Simulation summary

Cr1 Ir3 Ru2 in Amm2 | DFT-r2SCAN | DOS within ~0.2 eV of E$_F$: 0.744 states/eV per atom
Ag3 O1 P1 Se3 in Cm | optB88-vdW | DOS within ~0.2 eV of E$_F$: 0.021 states/eV per atom
Co4 Cu1 Ni1 Pt4 in Cm, at 6 GPa | DFT-r2SCAN | DOS within ~0.2 eV of E$_F$: 0.805 states/eV per atom | spin polarization around the Fermi energy: -60.29 % | max. atomic spin moment m$_s$: 2.127 μ_B
In3P2As in I4/mmm | r²SCAN+D3(BJ) | DOS within ~0.2 eV of E$_F$: 0.493 states/eV per atom
ZrMoCN in R3m, at 6 GPa | WC | DOS within ~0.2 eV of E$_F$: 0.370 states/eV per atom | average band velocity magnitude at E$_F$: 5.041 10⁵ m/s
Co2 Ga2 Yb1 in I4/mmm | mBEEF | DOS within ~0.2 eV of E$_F$: 0.415 states/eV per atom
Mn1 Pt4 Ru5 in P4/mmm | DFT-r2SCAN (remark: not the ground state; doubtful) | DOS within ~0.2 eV of E$_F$: 1.256 states/eV per atom
VRhAuZn in I-4m2 | DFT (LDA) | DOS within ~0.2 eV of E$_F$: 0.878 states/eV per atom | average band velocity magnitude at E$_F$: 1.981 10⁵ m/s | spin polarization around the Fermi energy: 70.88 % | max. atomic spin moment m$_s$: 1.113 μ_B
Al2 Co1 Cu1 Ru1 in P4mm, +5.4% shear strain between [001] and [100] | WC | DOS within ~0.2 eV of E$_F$: 0.709 states/eV per atom
MgHfNi4 in F-43m | DFT-r2SCAN | DOS within ~0.2 eV of E$_F$: 0.666 states/eV per atom
Se2 Ta1 in Fmm2 | HSE06+D3(BJ) | DOS within ~0.2 eV of E$_F$: 0.620 states/eV per atom | average band velocity magnitude at E$_F$: 3.488 10⁵ m/s
Ag1 Au1 Zr6 in Pm$\bar{3}$, on the lattice of Ti6AgAu | MS2 | DOS within ~0.2 eV of E$_F$: 1.004 states/eV per atom